We ran TASK on As on Si's site with added H near the interface of SiO2 on Si0.75Ge0.25(001) strained to Si (3.5 Å into the Si0.75Ge0.25 from interface 1) (remark: one site in one model; shallow levels aren't counted; the passivant doesn't stay bonded at the defect; its depth differs with its charge) and found that its stable charge state q for E_F anywhere in the Si0.75Ge0.25 band gap is 0.00 e.